DFT results

Calculations on NbFe2In (Fm-3m) (+2% biaxial strain in the (110) plane, other dimensions held) with r2SCAN meta-GGA (remark: without LO-TO splitting) yield a highest-frequency Γ mode without LO–TO splitting of 251 1/cm.